First-principles data

AuNaSe2(010) surface (space group P21/c), film 12.5 angstroms in thickness | DFT (r2SCAN) | average nearest-neighbour interatomic distance: 2.578 Å | film thickness measured between the outermost atomic centers: 11.18 Å | shortest interatomic distance: 2.359 Å
Pt2VS3Se3 (space group Cm), atomically thin sheet, layer number N = 1 | r²SCAN+D3(BJ) | average nearest-neighbour interatomic distance: 2.389 Å | thickness d from the bottommost to the topmost atom: 3.102 Å | length of lattice vector a: 3.540 Å | b: 17.88 Å